Within r2SCAN meta-GGA, Ti solute at the (112̄4)[11̄00] STGB in hcp Ru (solute in place of Ru, solute density per area 1.55 nm⁻²) is found to have a shortest Ti-Ru contact of 2.73 Å, a Q_Bader of solute Ti of 1.45 e and a normal expansion relative to the clean grain boundary of 0.03 Å.
Within r2SCAN meta-GGA, Ti occupying Al sites at a symmetric tilt boundary in CsCl-type RuAl (Σ = 5, boundary plane (310), tilt axis [001]) (number of solute atoms per unit GB area = 3.55 nm⁻²) (remark: the solute's site lies off the boundary plane) is found to have a shortest Ti-Ru contact of 2.56 Å, a shortest Ti-Al contact of 2.84 Å, a shortest titanium-titanium distance of 2.98 Å, a Q_Bader of solute Ti of 1.48 e and a normal expansion relative to the clean grain boundary of 0.05 Å.